DFT results

compound & system & method & remark & activation energy from the adsorbed reactant [eV] \\
\hline
the reaction Ru(tmm)(CO)3* → Ru(CH2C(CH)CH2)(CO)3* + H* on Al-terminated RuAl(100) precovered with 1.9 tmm per nm² & 1.61 nm² cell, tmm: trimethylenemethane & RPBE//rev-vdW-DF2 & the reactant is unbound in this method, so this means little & 0.84 \\